With HSE, we obtain for a (112̄0)-oriented surface of Co₂NiCu₃ (#156) (6.2 Å thick layer) (remark: doubtful: it includes the strain energy of another functional's geometry) a surface energy of 1.52 J/m2.